Computed values

Crystal & Symmetry & Theory & Result \\
\hline
Cu$_{2}$Ta$_{2}$Nb$_{2}$O$_{11}$ & C2/c & r2SCAN+U & crystallographic density D$_{x}$ 6.75 g/cm^3; decomposition energy ΔE$_{d}$ (compound minus competing phases) 27 meV per atom \\
Fe2NiSi6 & Immm & r2SCAN & formation energy -0.2 eV per atom \\